Computed values

| crystal | space group | system | functional | remark | result |
|---|---|---|---|---|---|
| Na3LuCl6 | #146 | - | r²SCAN | doubtful | electron effective mass m* 2.15 m₀ |
| MgSc2HfO6 | R-3 | - | PBEsol | - | B0 125 GPa |
| HgPbSe | P3m1 | - | r²SCAN | - | c13 15.58 GPa; c33 18.25 GPa; c44 9.00 GPa; ν_VRH 0.325; polycrystalline longitudinal elastic wave velocity vl 1.915 km s⁻¹; transverse sound velocity vt of the polycrystalline aggregate 0.976 km s⁻¹ |
| V2Sn3Te10 | #12 | - | HSE06+D3(BJ) | doubtful: it includes the strain energy of another functional's geometry | formation energy -0.27 eV per atom |
| ScInO3 | #10 | - | PBEsol | doubtful | directional harmonic mean hole mass ⟨1/mh*⟩⁻¹ 2.268 m₀ |
| Mn2CoGe | #123 | +3% biaxial strain in the (001) plane | HSE06 | doubtful: it relaxed to a cell whose proportions differ from the given one's by over 8% | V/N 15.3 Å³ per atom |
| V3O | #121 | - | PET-OMAD-S (machine-learned potential) | - | lowest optical-branch frequency at the BZ center (negative for an imaginary mode) 140.1 cm-1 |
| PtTiGeSi | P4mm | - | LDA | - | formation energy -0.52 eV per atom |
| NbV5 | Cmmm | - | MACE-MPA-0 (machine-learned potential) | - | lowest optical-branch frequency at the BZ center (negative for an imaginary mode) 137.4 cm-1 |
| Fe6PtPd | #225 | +1% uniaxial strain along [001] | PBEsol+DMFT | - | largest long-lived d-shell local moment in the paramagnetic state 2.064 μ_B; largest instantaneous d-electron local moment 2.525 μ_B |
| BaIr2Ga5 | Immm | - | r²SCAN | - | N(E) within ~0.2 eV of EF 0.397 states/eV per atom |
| KAuS2 | Cmcm | - | r²SCAN | - | formation energy -0.68 eV per atom |